First-principles data

[r2SCAN meta-GGA] V_O–2H complex near the o-Hf0.5Zr0.5O2(100)/a-SiO2 interface, 1.8 Å into the orthorhombic Hf0.5Zr0.5O2 from interface 1 (remark: one site in one model; not checked against measurements): binding energy (positive if bound) relative to 2 separate atoms of interstitial H 6.2 Å into the orthorhombic Hf0.5Zr0.5O2 (Fermi level at the CBM of orthorhombic Hf0.5Zr0.5O2) = 0.97 eV